Computed values

diamond-cubic Ge in Fd3̄m, N substitutional next to a C substitutional, at the measured lattice, charge -3, C1 symmetry, atom: the defect's N, with 1 C and 1 Ge as neighbours | r2SCAN | C-N-Ge angle: 145 deg